Calculated properties

Formula  Case  Functional  Remark  Site spin magnetisation (Voronoi-cell integration) [electrons]
c-Si  Cu_i–Zn_Si pair, charge +1, spin 1, about C3v symmetry, nucleus: Si with 1 Zn at 2.27 Å and 3 Si at 2.33 Å, 4.11 Å from the atom with the most spin  PBEsol on HSE06 geometries  the ground state is unsure; probably depends on the cell's size  0.018